Simulation summary

Within binary-encounter-Bethe (BEB) theory on Hartree-Fock orbitals with an ωB97M-V threshold, gaseous RhCl2(NH2) (name: amidodichlororhodium) (remark: not checked against measurements; Hartree-Fock's electronic state may differ from DFT's; a ground state's spin is unsure) is found to have a σ_max (total electron-impact ionization) of 13.3 Å² and an electron energy at the peak of the ionisation cross section of 78 eV.